Calculated properties

NbWMo [I4mm], (110) surface, 11.2 Å film
functional: PBEsol
remark: doubtful
average DOS within approximately ±0.2 eV of the Fermi level: 0.663 states/eV per atom

tetragonal LaZnNiGe2(100) slab [I-4m2], 8.3 Å film
functional: PBEsol
average DOS within approximately ±0.2 eV of the Fermi level: 0.585 states/eV per atom

tetragonal YIr2P2(100) slab [P4/nmm], 4.1 Å film
functional: HSE06
average DOS within approximately ±0.2 eV of the Fermi level: 0.502 states/eV per atom

GdCu2Ge2 [I4/mmm]
functional: HSE03
average DOS within approximately ±0.2 eV of the Fermi level: 0.201 states/eV per atom
spin polarization P close to the Fermi level: -2.51 %
maximum local spin moment: 7.112 μB

cubic UGe3 [Pm-3m]
functional: PBEsol
average DOS within approximately ±0.2 eV of the Fermi level: 0.965 states/eV per atom
mean carrier speed at the Fermi energy: 3.294 10⁵ m/s

D019 Co3Pt
functional: r²SCAN
average DOS within approximately ±0.2 eV of the Fermi level: 0.560 states/eV per atom
spin polarization P close to the Fermi level: -53.45 %
maximum local spin moment: 2.019 μB

tetragonal Ni4CuAl5(101) slab [P4/mmm], 8.5 Å film
functional: r²SCAN
average DOS within approximately ±0.2 eV of the Fermi level: 0.462 states/eV per atom

tetragonal ScV2(110) slab [I4/mmm], 6.7 Å film
functional: LDA
average DOS within approximately ±0.2 eV of the Fermi level: 1.673 states/eV per atom

BaCuSi [P4/nmm], (100) surface, 10.4 Å film
functional: PBEsol
average DOS within approximately ±0.2 eV of the Fermi level: 0.491 states/eV per atom

Mg8La, (110) slab, about 14 Å thick ({100} on the underlying cubic axes)
functional: r²SCAN
average DOS within approximately ±0.2 eV of the Fermi level: 0.598 states/eV per atom

tetragonal Ta2Mn(001) slab [I4/mmm], 19.3 Å film
functional: PBEsol
average DOS within approximately ±0.2 eV of the Fermi level: 0.733 states/eV per atom

V2W7 [P-3m1], (10-10) surface, 15.2 Å film
functional: HSEsol
average DOS within approximately ±0.2 eV of the Fermi level: 0.408 states/eV per atom

tetragonal Nb6MoRu [I4/mmm]
functional: HSE06
average DOS within approximately ±0.2 eV of the Fermi level: 0.547 states/eV per atom

Rh2CoAl3 [P4/mmm], (101) surface, 11.1 Å film
functional: HISS
average DOS within approximately ±0.2 eV of the Fermi level: 0.217 states/eV per atom
spin polarization P close to the Fermi level: -1.61 %
maximum local spin moment: 1.507 μB

tetragonal W2Cr(001) slab [I4/mmm], 13.7 Å film
functional: HSE06
average DOS within approximately ±0.2 eV of the Fermi level: 0.625 states/eV per atom

tetragonal IrSn4(100) slab [P4/nbm], 9.5 Å film
functional: PBEsol
remark: doubtful
average DOS within approximately ±0.2 eV of the Fermi level: 0.676 states/eV per atom